DFT results

Within r²SCAN, GaSn2Br5 (Cmcm) is found to have a ΔE_f of -0.71 eV/atom.
A (11-20)-oriented surface of GaAl4N5 (R3m) was studied in r2SCAN+rVV10, where its surface formation energy equals 2.61 J m-2.